Q: What does PBEsol give for 4H-silicon carbide (-1.5% (10-10) biaxial strain)?
A: The calculated smallest direct gap is 3.192 eV.
Experiment gives unstrained SiC (3C, F-43m) a smallest direct gap of 5.8 eV (X5v-X1c critical point transition, assigned with band calculation, reflectivity).

Q: What does LDA give for scandium indium gallium nitride (Sc₂InGaN₄) (P2/m)?
A: The calculated smallest direct gap is 1.822 eV.

Q: What does r²SCAN give for B2 Ga1 N2 P1 (P3m1) (constrained to the AlB₂N₂P lattice)?
A: The calculated smallest direct gap is 1.532 eV.

Q: What does HSE06@PBE give for Hf1 O6 Si2 (C2) (+0.8% (001) biaxial strain)?
A: The calculated smallest direct gap is 6.964 eV.

Q: What does GW (G₀W₀@PBE) give for ZrO2 (P42/nmc) (-3.6% biaxial strain in the (110) plane)?
A: The calculated smallest direct gap is 5.228 eV.
Experiment gives ZrO2 (tetragonal, P42/nmc) a smallest direct gap of 5.87 eV (film, nanostructure, 5 nm layers in Al2O3 nanolaminate, Al2O3 absorption subtracted, optical transmission and reflection).

Task: estimate the LDA result for gallium aluminum nitride (GaAlN₂) (P3m1) (-1.5% (11-20) biaxial strain).
Answer: calculated smallest direct gap 3.300 eV

Q: What does HSE06@PBE give for Ge1 Si1 (Cc)?
A: The calculated smallest direct gap is 1.163 eV.

Q: What does HSE06@PBE give for Na3Li3Sb2 (P3m1)?
A: The calculated smallest direct gap is 1.524 eV.

Task: estimate the PBEsol result for lead calcium molybdenum oxide (Pb₂CaMoO₆) (Fm-3m).
Answer: calculated smallest direct gap 1.752 eV

Q: What does PBEsol give for indium gallium aluminum phosphide (In₄GaAlP₆) (Cm) (under uniaxial strain of +3% in the [100] direction, other dimensions fixed)?
A: The calculated smallest direct gap is 0.749 eV.

Task: estimate the HSE03 result for Bi2Sb2S3Se3 (R3m) (+1.5% uniaxial strain along [1-100]).
Answer: calculated smallest direct gap 0.574 eV

Task: estimate the GW (G₀W₀@PBE) result for gallium aluminum antimonide (Ga₂AlSb₃) (P3m1).
Answer: calculated smallest direct gap 0.736 eV

Task: estimate the HSE06@PBE result for Y₂Si₂O₇ (yttrium disilicate) (Fd-3m) (6 GPa).
Answer: calculated smallest direct gap 7.161 eV

Task: estimate the HSE06@PBE result for indium yttrium aluminum nitride (InYAl₂N₄) (P-42m) ((110) plane strained biaxially by +1.5%, remaining dimensions unchanged).
Answer: calculated smallest direct gap 2.751 eV

Task: estimate the PBE result for CsBr (cesium bromide) (Pm-3m) (constrained to the TlBr lattice).
Answer: calculated smallest direct gap 4.602 eV
Experimentally, unstrained CsBr (CsCl type, Pm-3m) has a band gap of 7.3 eV (mostly low-temperature values).

Q: What does r²SCAN give for gallium scandium aluminum oxide (Ga₂ScAlO₆) (P1)?
A: The calculated smallest direct gap is 4.000 eV.